Calculated properties

At the HSE06 hybrid DFT level, orthorhombic W₆SeS₃ (Amm2, #38) (remark: doubtful: it includes the strain energy of another functional's geometry) shows a heat of formation of 0.08 eV atom⁻¹.
At the HSE06 hybrid DFT level, orthorhombic HgCdS₂ (Pna2₁, #33) (+0.75% (001) biaxial strain) shows a d_max from Hg to its first coordination shell of 2.577 Å and a strain along the (001) plane normal of -0.654 %.